Calculations on orthorhombic CaNiGa₂ (No. 63) with vdW-DF3-opt1 yield an electronic DOS in a window of about ±0.2 eV centered on the Fermi energy of 0.465 states/eV per atom. With LDA, we obtain for tetragonal AlGa₂PBi₂ (No. 119) a mean atomic volume of 26.6 Å³ per atom. With rigid-ion Morse (force field), we obtain for SrZn2O3 (Immm) a minimum optical phonon frequency ω_min at the Γ point (imaginary modes negative) of 99.01 cm⁻¹. Calculations on monoclinic K₂PbSTe (No. 11) with r²SCAN yield a static dielectric constant of 9.3. With GGA-PBEsol, we obtain for rhombohedral Ba₃GeS₄O (No. 160) a theoretical band-gap energy of 2.49 eV. Experimentally, Ba3GeS4O (orthorhombic) has a band gap of 3.63 eV. With r²SCAN+rVV10, we obtain for Na3H2At (I4/mmm) (-2% biaxial strain in the (001) plane) a theoretical lowest direct band-gap energy E_dir of 4.300 eV. Calculations on monoclinic ordered MgSiP₀.₅Sb₀.₅As (No. 5) with HSE yield a mean atomic volume of 24.1 Å³ per atom. Calculations on trigonal SrNiSeO₆ (No. 149) with HISS+SOC (remark: doubtful) yield a mh* (harmonic average over directions) of 3.701 m₀. With HSE, we obtain for monoclinic ZrSnS₃Se (No. 12) a theoretical band-gap energy of 0.74 eV. Calculations on A15 Ti₃Ir (No. 223) (+3.6% biaxial strain in the (001) plane, other dimensions held) with r²SCAN yield an electronic DOS in a window of about ±0.2 eV centered on the Fermi energy of 1.298 states/eV per atom, a strain energy of 40.98 meV/atom and a mean in-plane stress (negative in compression) of 10.85 GPa. Calculations on monoclinic GaAl₃N₃As (No. 6) with r²SCAN yield a mean atomic volume of 13.1 Å³ per atom. Calculations on GaB7N8 (P3m1) with GGA-PBEsol yield a mean atomic volume of 6.5 Å³ per atom. Calculations on monoclinic BaAg₂TiF₈ (No. 10) (+1.5% biaxial strain in the (100) plane, other dimensions held) with r²SCAN yield a static dielectric constant of 10.7. Calculations on orthorhombic BeHg₃S₂Se₂ (No. 42) (+2% biaxial strain in the (001) plane) with HSE yield a theoretical lowest direct band-gap energy E_dir of 1.059 eV, a strain energy of 3.781 meV/atom and a mean in-plane stress (negative in compression) of 1.245 GPa. With r²SCAN, we obtain for cubic Ta₆PdSb (No. 200) an electronic DOS in a window of about ±0.2 eV centered on the Fermi energy of 1.365 states/eV per atom. Calculations on CdHg4Se2Te3 (I-4m2) with Stillinger-Weber (force field) yield a GH of 16.90 GPa, a VRH Young's modulus of 45.15 GPa, a single-crystal elastic constant C11 of 70.40 GPa, a single-crystal elastic constant C12 of 29.67 GPa, a single-crystal elastic constant C13 of 37.26 GPa and a single-crystal elastic constant C33 of 62.27 GPa. Calculations on tetragonal Lu₂NbPO₈ (No. 111) with MACE-MPA-0+D3(BJ) (machine-learned potential) yield a Debye characteristic temperature from elastic data of 330.9 K. Calculations on V6Zn2C (I4/mmm) with vdW-DF3-opt1 yield an electronic DOS in a window of about ±0.2 eV centered on the Fermi energy of 0.715 states/eV per atom. With GGA-PBEsol, we obtain for monoclinic Rb₂CuAgZn₂Se₄ (No. 12) (-2.4% uniaxial strain along [100], other dimensions held) an ε∞ (isotropic average) of 5.944 and a direction-averaged n(0) of 2.438. Calculations on hexagonal TiBiTe₂ (No. 187) with HSE yield a total magnetic moment per atom of 0.23 μ_B/atom. Calculations on monoclinic Tl₂TiBr₆ (No. 12) with PET-MAD-S 1.6 (machine-learned potential) (remark: without LO-TO splitting) yield a highest optical phonon frequency at Γ of 249 cm⁻¹. With LAK, we obtain for cubic ordered LiMg₀.₅Cd₀.₅ (No. 225) (on the lattice of Li2MgIn) a theoretical band-gap energy of 0.00 eV. With GGA-PBEsol, we obtain for rhombohedral Na₂PbHgCl₆ (No. 146) a static dielectric constant of 12.4. With r²SCAN, we obtain for orthorhombic Ni₅Sn (No. 65) a calculated density of 9.588 g/cm3, a mean distance to the closest neighbouring atom of 2.488 Å, a unit-cell edge length a of 3.671 Å, a cell length b of 10.73 Å, a c-axis length of 3.624 Å and a mean distance d_avg of the 12 nearest atoms from the Sn site of 2.598 Å. Calculations on triclinic ordered CdSn₀.₅Ge₀.₅Br₄ (No. 2) with r²SCAN+rVV10 yield a mean atomic volume of 30.2 Å³ per atom. Calculations on tetragonal ordered ZnS₀.₇₅Se₀.₂₅ (No. 115) (at 8 GPa) with GGA-PBEsol yield a static dielectric constant of 8.5. With HSE, we obtain for monoclinic ordered Al₀.₂₅Ga₀.₇₅P₀.₅Sb₀.₅ (No. 5) a theoretical band-gap energy of 1.63 eV. Calculations on tetragonal Li₆BiSb (No. 123) with GGA-PBEsol yield a mean atomic volume of 17.7 Å³ per atom. Calculations on monoclinic Sr₂SbSnP (No. 11) (on the lattice of Sr2SbSnAs) with r²SCAN+D3(BJ) yield a theoretical lowest direct band-gap energy E_dir of 0.882 eV. Calculations on monoclinic SrPb₅Te₆ (No. 12) with optB88-vdW yield a theoretical lowest direct band-gap energy E_dir of 1.018 eV. With PET-MAD-S 1.6+D3(BJ) (machine-learned potential), we obtain for CsRb4F5 (C2/m) a ΔHf of -2.94 eV per atom. With GGA-PBEsol, we obtain for monoclinic Fr₃Cs₃H₂Br₄ (No. 12) (remark: doubtful) a mh* (harmonic average over directions) of 6.913 m₀.